1. wolframite-type scandium orthoniobate(0 0 1) slab, film thickness 10.1 Å: r2SCAN+rVV10 ionization energy 7.0 eV
2. intermetallic SrGa$_2$In$_2$(0 1 0) slab (Imm2, No. 44), film thickness 9.8 Å: PBE+D4 work function 3.8 eV
3. PbFe$_2$TiO$_6$ (lead iron titanium oxide) (R3, No. 146), neutral Ti-on-Fe antisite defect (site 2 of 2), supercell size: 40 atoms, reference: pure elements: GGA-PBEsol (remark: doubtful) E$_f$ -4.8 eV
4. PtSeTe (P3m1), sheet, 1 layer: rev-vdW-DF2 average DOS within approximately ±0.2 eV of the Fermi level 0.286 states/eV per atom
5. intermetallic AgAl, thin film exposing the (11-20) face, t ≈ 9 Å, outermost Al atoms replaced with Sn: LDA (remark: doubtful) average DOS within approximately ±0.2 eV of the Fermi level 0.408 states/eV per atom
6. cotunnite-type calcium difluoride, Bi-on-Ca substitution, sublattice concentration 1/8: rSCAN net spin magnetic moment per cell 1 μ_B, largest single-site spin moment (m$_{max}$) 0.614 μ_B
7. ZrWC$_2$ (zirconium tungsten carbide) (P-6m2, No. 187), (11-20) surface plane, film thickness 6.2 Å: r2SCAN+SOC calculated bandgap 0.0 eV
8. TiNb$_2$TaO$_8$ (titanium niobium tantalum oxide) (Pm, No. 6): GGA-PBEsol average DOS within approximately ±0.4 eV of the Fermi level 0.502 states/eV per atom
9. chalcopyrite magnesium silicon arsenide: r²SCAN low-frequency dielectric constant 11
10. IrPtGeSi (Pm, No. 6), Al-on-Si substitution (next to 2 Ge, 2 Ir and 4 Pt), 12.5% Al doping: GGA-PBE average DOS within approximately ±0.4 eV of the Fermi level 0.212 states/eV per atom
11. wolframite-type magnesium tungsten oxide(0 1 0) slab, film thickness 5.8 Å: GGA-PBE ⟨d$_{NN}$⟩ 1.852 Å, slab thickness between the outermost nuclei 4.408 Å, min. internuclear distance 1.787 Å
12. MoSTe (P-3m1, No. 164), isolated sheet, 1-layer: HSE (remark: doubtful) conduction band minimum below the vacuum level 3.2 eV
13. GeSi3O8 (P2/m): PW91 calculated largest E$_g$ near the Fermi energy 3.703 eV, calculated highest occupied to lowest unoccupied eigenvalue gap 3.703 eV
14. 211 MAX phase vanadium aluminium carbide(11-20) slab, film thickness 4.3 Å: GGA-PBEsol γ$_{surf}$ 3.0 J/m²
15. GaAl$_4$P$_5$ (gallium aluminum phosphide) (Imm2, No. 44), (1 0 0) surface plane, film thickness 3.9 Å: PET-OMAD-S+D3(BJ) (machine-learned potential) γ$_{surf}$ 1.1 J/m²
16. Cs$_4$Tl$_3$InI$_8$ (cesium thallium indium iodide) (P-3m1, No. 164): GGA-PBE (remark: doubtful) harmonic mean of the directional hole effective masses 1.911 m₀